crystal; symmetry; case; method; DOS within ~0.4 eV of E_F [states/eV per atom]
Sc-Au-In compound ScAuIn; P-62m; neutral vacancy on the gold sublattice (next to 6 In and 3 Sc), 27-atom cell; DFT-PBEsol; 0.459
V-Ru-Zn compound VRu2Zn; Fm-3m; neutral vacancy on the vanadium sublattice, 32-atom cell; DFT-PBEsol; 0.885
Nb4ZnC2P; Amm2; -; vdW-DF3-opt1; 0.341
calcium titanium platinum silicide (Ca2TiPt3Si4); P-4m2; neutral vacancy on the silicon sublattice (site 2 of 3), 40-atom cell; DFT (LDA); 0.521
Ta2CS2 (tantalum carbosulfide); -; neutral vacancy on the sulfur sublattice in a sheet, 35-atom cell; HISS; 0.192
Ti-Ir-Au compound Ti2Ir2Au; P4/mbm; -; r²SCAN+D3(BJ)+SOC; 0.542
cobalt hafnium zirconium silicide (Co6Hf2ZrSi6); C2/m; neutral vacancy on the hafnium sublattice, 30-atom cell; hybrid DFT (HSE06); 0.285
A15 Mo3Pt; Pm-3n; Ga substituting for Mo, 1 in 24; rev-vdW-DF2; 0.965